LDA gives Ag2In2Zr2Te3Se3 (Pm) (remark: doubtful: it includes the strain energy of another functional's geometry) an energy relative to the composition-weighted average of AgInZrTe<sub>3</sub> and AgInZrSe<sub>3</sub> in their P21/m forms of 34.35 meV/atom.